Calculated properties

With r2SCAN+rVV10, we obtain for orthorhombic Sr2RuO4 [Fmmm, #69] (remark: doubtful: it includes the strain energy of another functional's geometry) an E_form of -2.42 eV atom⁻¹. With GGA-PBEsol, we obtain for orthorhombic PtCu [Cmmm, #65] (remark: doubtful: it includes the strain energy of another functional's geometry) an E_form of -0.06 eV atom⁻¹. Calculations on rhombohedral Cs2Tl2Br3F3 [R3m, #160] with WC (remark: doubtful: it includes the strain energy of another functional's geometry) yield an E_form of -1.81 eV atom⁻¹. Calculations on Sr4V2O7 [Cmce] with PBE+U yield an E_form of -2.88 eV atom⁻¹.